formula  system  functional  remark  quadrupole coupling C_Q of ²H [MHz]  field-gradient asymmetry η
amorphous-phase Ga2O3  H atom (of a hydroxyl; nearest O at 0.977 and 1.73 Å; its O has Ga at 1.88 Å (which has 4 O), Ga at 2.08 Å (5 O)) at interstitial H (charge +1; as a hydroxyl; nearest metals Ga at 2.4 Å, Ga at 2.5 Å, Ga at 2.5 Å, Ga at 2.7 Å and Ga at 2.8 Å)  LAK on r2SCAN geometries  such values missed their lab check, which had only other elements; a learned potential made the glass  0.244  0.07
amorphous In-Ga-Zn oxide (In:Ga:Zn = 1:1:2)  H atom (of a hydroxyl; nearest O at 1.012 and 1.61 Å; its O has Ga at 1.87 Å (which has 4 O), Zn at 1.93 Å (4 O)) at interstitial H (charge +1; as a hydroxyl; nearest metals Zn at 2.3 Å, Ga at 2.4 Å, Ga at 2.7 Å, Zn at 2.9 Å and Zn at 3.1 Å)  r2SCAN  such values missed their lab check, which had only other elements; a learned potential made the glass; includes a lasting rearrangement of the glass  0.168  0.10